DFT results

Calculations on Sc2S2Se (#71) with GGA-PBEsol yield an average electron effective mass of 0.42 mₑ.
With HSE, we obtain for SrNiSiN(100) surface (#129) (slab thickness = 5.6 Å) a DOS within ~0.2 eV of E_F of 0.316 states/eV per atom.
Calculations on MnIr2Al4(0001) surface (#166) (slab thickness = 20.1 Å) with MVS yield a vacuum work function of 4.2 eV.
With HSE, we obtain for Li2MgZrSeS3 (Pm) an average electron effective mass of 0.42 mₑ.
With vdW-DF2, we obtain for a neutral Cu vacancy in Mg2IrCu3 (R-3m) (24-atom cell, from the pure elements) (remark: doubtful: it includes the strain energy of another functional's geometry) a defect formation energy of 0.3 eV.
Calculations on Al substituting for Sn (next to 4 S and 2 Te) in Sn3PtS6Te2 (Cm) (1 in 12) with GGA-PBEsol yield a substitutional energy of -1.1 eV.
With GGA-PBEsol, we obtain for RbAgF2(11-20) surface (#166) (slab thickness = 12.3 Å) a calculated band-gap energy of 2.6 eV.
Calculations on iron monoaluminide(001) surface (#74) (slab thickness = 12.2 Å) with PBEsol+DMFT yield a maximum dynamically screened moment of a d shell in the paramagnetic state of 2.034 Bohr magnetons and a highest instantaneous on-site magnetic moment of the d electrons of 2.402 Bohr magnetons.
Calculations on Zr8Ir3Rh3Co2 (#8) with HSE (remark: doubtful: it includes the strain energy of another functional's geometry) yield a ΔE_f of -0.8 eV/atom.
With r²SCAN, we obtain for Se substituting for P (next to 4 B) in InB3P4 (P-4m2) (12.5% Se) a DOS within ~0.4 eV of E_F of 0.193 states/eV per atom.
With N12, we obtain for vanadium at the Cd position in wurtzite cadmium(II) telluride (1/18 substitution) (remark: doubtful: the moment doesn't fit the electron count, so bands are partly filled on this k-mesh) a cell spin magnetic moment of 2.748 Bohr magnetons and a maximum local spin moment of 2.338 Bohr magnetons.
Calculations on Ag2TcI6 (#148) with HSE (remark: doubtful: it includes the strain energy of another functional's geometry) yield a ΔE_f of -0.2 eV/atom.
Calculations on the neutral Cu vacancy in TiPt9Cu2 (#123) (48-atom simulation cell) with GGA-PBEsol yield a DOS within ~0.4 eV of E_F of 0.881 states/eV per atom.
With LDA, we obtain for a neutral Si vacancy (site 1 of 2) in SnSi3O8 (C2) (24-atom cell) a cell spin magnetic moment of 4 Bohr magnetons and a maximum local spin moment of 0.867 Bohr magnetons.
With GGA-PBEsol, we obtain for Mg4HfZr3Rh4Ga4 (#215) a ΔE_f of -0.6 eV/atom.
With r2SCAN+rVV10, we obtain for a nanosheet of 1T-chromium ditelluride (thickness of 2 layers) a vacuum work function of 5.4 eV.
With HISS+SOC, we obtain for Ca2CdSb2 (#62) a calculated minimum direct band gap of 0.719 eV.
With vdW-DF-cx, we obtain for nickel tungsten oxide(010) surface (#14) (slab thickness = 9.3 Å) a VBM depth below vacuum of 6.7 eV.
With HSE, we obtain for Ag2Cu3 (#123) (remark: doubtful: it includes the strain energy of another functional's geometry) a ΔE_f of 0.1 eV/atom.
With HSE, we obtain for SrCoNiP2 (#119) a total magnetic moment per atom of 0.4 Bohr magnetons per atom.
Calculations on ordered Ga0.2Al0.8N (#82) with PET-OMat-S+D3(BJ) (machine-learned potential) yield an elastic modulus C44 of 173.4 GPa, a VRH Poisson's ratio of 0.241, an empirical Vickers hardness estimate of 18.40 GPa, a longitudinal sound velocity v_l (polycrystalline) of 9.618 km/s, a polycrystalline transverse sound velocity of 5.616 km/s and a Debye characteristic temperature from elastic data of 843.0 K.
With MS-B86bl, we obtain for a neutral Al antisite on the Cu site (next to 2 Al and 10 Cu) in Cu7Al (#225) (32-atom host supercell, Cu-rich regime) (remark: doubtful: it includes the strain energy of another functional's geometry) a defect formation energy of 0.5 eV.
Calculations on Ba2Pd6AlSb (#166) with GGA-PBEsol yield a ΔE_f of -0.6 eV/atom.
Calculations on Cd substituting for Pd (12-fold site) in HfPd5Al (P4/mmm) (1 in 20) with HSE yield a DOS within ~0.4 eV of E_F of 0.116 states/eV per atom.
Calculations on the neutral La vacancy in LaTa2Ir2 (#139) (25-atom simulation cell) with GGA-PBEsol yield a DOS within ~0.4 eV of E_F of 0.617 states/eV per atom.
Calculations on a sheet of W2SeTe3 (Pm) (2 layers) with r2SCAN+D3(BJ) yield an energy of cleavage of 0.4 J m⁻².
With r2SCAN+SOC, we obtain for Cd substituting for Pd in MgPd3Au3 (P63/m) (1 in 12) (remark: doubtful: it includes the strain energy of another functional's geometry) a substitutional energy of -0.1 eV.
Calculations on Mo substituting for Ge (site 2 of 2) in 4H-Ge (P63/mmc) (1 in 32) with TM yield a cell spin magnetic moment of 2.004 Bohr magnetons and a maximum local spin moment of 1.560 Bohr magnetons.
Calculations on the neutral W vacancy (8-fold site) in TaW2Mo4 (#107) (pure-element reservoirs, 35-atom supercell) with GGA-PBEsol yield a defect formation energy of 3.9 eV.
With r²SCAN, we obtain for Ti substituting for Hf (6-fold site) in Hf3Co4Ge4 (C2/m) (1 in 9) a DOS within ~0.4 eV of E_F of 0.644 states/eV per atom.
Calculations on Pb3CdSSe3 (#99) with r²SCAN yield a mean atomic volume of 27 A^3/atom.
With HSE, we obtain for Si at the Sb position in FrMnSb (#129) (1/8 substitution) a calculated maximum gap around the Fermi energy of 0.494 eV, a calculated electronic gap between occupied and empty levels of 0.306 eV, a cell spin magnetic moment of 1 Bohr magnetons and a maximum local spin moment of 4.607 Bohr magnetons.